Simulation summary

compound  symmetry  case  theory  remark  result
Cd2HgZnTeSe2S  Pm  -  SevenNet-l3i5 (machine-learned potential)  -  volume 28.9 A^3/atom
Ag5Al  P4/mmm, #123  P = 1.5 GPa  WC  without LO-TO splitting  highest-frequency Γ mode without LO–TO splitting 266 cm-1
AgSeTeY  Cmm2, #35  -  PBEsol  doubtful  static εr 19.7
B2La2NiPdRh4  I4/mmm, #139  +3% strain along [001], no Poisson relaxation  PBEsol  without LO-TO splitting  highest-frequency Γ mode without LO–TO splitting 606 cm-1
N5Ta2V2Zr  P3m1, #156  using the Ta2NbV2N5 cell parameters  PBEsol  -  electron-phonon resistivity at 300 K 26.6 micro-ohm cm
CaGaPt2Sr  Imm2, #44  -  HSE06  without LO-TO splitting  highest-frequency Γ mode without LO–TO splitting 212 cm-1
CsK2Au3Bi2  R-3m  -  PET-OMAD-S (machine-learned potential)  -  highest zone-center phonon frequency of the computed cell 163.2 cm-1
MoN2  P63/mmc, #194  P = 10 GPa  HSE06  -  computed direct gap Eg,dir 1.704 eV
TaVS5  P-1  -  PET-MAD-S 1.6 (machine-learned potential)  -  bulk modulus B0 60 GPa
Pt3TeSSe4  P3m1  +2% biaxial strain in the (0001) plane  r2SCAN+D3(BJ)  -  ε⊥ (normal to the (0001) plane) -4.356 %
B3Mo  R-3m, #166  -  r²SCAN  without LO-TO splitting  highest-frequency Γ mode without LO–TO splitting 962 cm-1
KAlSe2  C2  -  r²SCAN  without LO-TO splitting  highest-frequency Γ mode without LO–TO splitting 450 cm-1
ordered Mg0.5Hg0.5S  P-4m2, #115  -  PBEsol  -  bulk modulus B0 59 GPa
Al2GaN4Y  Pmm2, #25  -  r2SCAN+D3(BJ)-ATM  -  volume 12.2 A^3/atom
In4BAsP2Sb2  Cm  -  PBEsol  -  VRH shear modulus G 30.78 GPa; Hill Young's modulus EH 79.06 GPa; highest zone-center phonon frequency of the computed cell 654.1 cm-1; energy of mixing ΔE_mix (reference states: In4BAs3Sb2 and In4BP3Sb2, both in space group Cm) -3.043 meV per atom; Poisson's ratio (Voigt–Reuss–Hill average) 0.284; empirical Vickers hardness estimate 4.648 GPa
Ga2I4Se  I4/mmm, #139  -  r²SCAN  -  direction-averaged hole mass mh (harmonic mean) 0.661 m₀